Computed values

a-SiO2 with a surface OH coverage of 4.1 per nm², reaction O-H* + TiCl4 → O-TiCl3* + HCl at a full inhibitor layer of bis(dimethylamino)dimethylsilane (bound by SiMe2(NMe2)2 + H* → SiC4H12N* + C2H7N; 2.1 per nm²), supercell area of 1.45 nm² by r2SCAN+rVV10 (remark: not checked against measurements; one patch of a glass that a learned potential made; the slab has a lower form) → transition-state energy (relative to the separated reactants) -0.11 eV, activation barrier (from the adsorbed state) 0.57 eV, reaction energy (from the separated reactants to the adsorbed products) -0.31 eV, reaction energy (from the separated reactants to the separated products) -0.17 eV
amorphous Si3N4 with 4.3 NH2 and 4.3 NH per nm², reaction N-H* + Ru(EtCp)2 → N-Ru(EtCp)* + EtCpH (Ru(EtCp)2 = bis(ethylcyclopentadienyl)ruthenium) at a full inhibitor layer of trichloro(propyl)silane (bound by Si(nPr)Cl3 + H* → SiC3H7Cl2* + HCl; 2.6 per nm²), less one molecule per cell,, 1.16 nm² cell by ωB97M-V//r2SCAN+rVV10 (remark: not checked against measurements; its edge-sharing tetrahedra may be unusually reactive; one patch of a glass that a learned potential made; the slab has a lower form) → transition-state energy (relative to the separated reactants) 3.05 eV, activation barrier (from the adsorbed state) 3.94 eV, shift of the transition-state energy by the inhibitor (inhibited less uninhibited surface, each at its best site) 1.07 eV, reaction energy (from the separated reactants to the adsorbed products) 2.11 eV, reaction energy (from the separated reactants to the separated products) 2.34 eV
amorphous HfO2 with 6.7 OH per nm², reaction Hf(NMe2)4 → HfC8H24N4(H)* (in which the surface's O-H bond parts, with what it took from the surface in brackets; Hf(NMe2)4 = tetrakis(dimethylamido)hafnium) at a full inhibitor layer of hexamethyldisilazane (bound by SiMe3(NHSiMe3) + H* → SiC3H9* + SiC3H11N; 2.5 per nm²), 1.19 nm² cell by optB88-vdW//r2SCAN+rVV10 (remark: not checked against measurements; one patch of a glass that a learned potential made) → transition-state energy (relative to the separated reactants) -0.74 eV, activation barrier (from the adsorbed state) 0.33 eV, shift of the transition-state energy by the inhibitor (inhibited less uninhibited surface, each at its best site) 1.54 eV
a-Al2O3 with a surface OH coverage of 7.2 per nm², reaction O-H* + Ru(tmm)(CO)3 → O-Ru(CO)3(tmm·H)* (Ru(tmm)(CO)3 = tricarbonyl(trimethylenemethane)ruthenium) at a full inhibitor layer of aniline (bound by aniline + OH* → C6H6N* + H2O; 4.5 per nm²), less one molecule per cell,, supercell area of 1.11 nm² by rev-vdW-DF2//r2SCAN+rVV10 (remark: not checked against measurements; a surface atom is drawn up, over an unknown barrier; from a constrained structure, not a true saddle; one patch of a glass that a learned potential made; the slab has a lower form) → transition-state energy (relative to the separated reactants) 3.29 eV, activation barrier (from the adsorbed state) 3.72 eV, shift of the transition-state energy by the inhibitor (inhibited less uninhibited surface, each at its best site) 2.60 eV
bare TiN(100), reaction RuO4 → RuO3* + O* at a full inhibitor layer of pyridine (bound by pyridine → C5H4N* + ½ H2; 4.5 per nm²), 1.78 nm² cell by r2SCAN+rVV10 (remark: not checked against measurements; from a constrained structure, not a true saddle; its electronic state is in doubt) → transition-state energy (relative to the separated reactants) -4.55 eV, shift of the transition-state energy by the inhibitor (inhibited less uninhibited surface, each at its best site) 2.44 eV
clean W(110), reaction [CHO2]* + MoCl5 → Cl* + [CHO2]MoCl4* at a full inhibitor layer of HCOOH (bound by HCOOH → CHO2* + ½ H2; 7.4 per nm²), less one molecule per cell,, supercell area of 1.48 nm² by optB88-vdW//r2SCAN+rVV10 (remark: not checked against measurements) → transition-state energy (relative to the separated reactants) -0.90 eV, activation barrier (from the adsorbed state) 1.08 eV, reaction energy (from the separated reactants to the adsorbed products) -1.66 eV
clean Ru(0001), reaction Ru(tmm)(CO)3 → Ru(tmm)(CO)2* + CO* (Ru(tmm)(CO)3 = tricarbonyl(trimethylenemethane)ruthenium) at a full inhibitor layer of CF3COOH (bound by CF3COOH → C2O2F3* + ½ H2; 6.3 per nm²), supercell area of 1.57 nm² by rev-vdW-DF2//r2SCAN+rVV10 (remark: not checked against measurements; a structure isn't fully relaxed; a surface atom is drawn up, over an unknown barrier; its electronic state is in doubt; other bonds change too; the inhibitors move aside, over an unknown barrier; the top may be a constrained point on the way into the layer) → transition-state energy (relative to the separated reactants) 5.94 eV, shift of the transition-state energy by the inhibitor (inhibited less uninhibited surface, each at its best site) 9.28 eV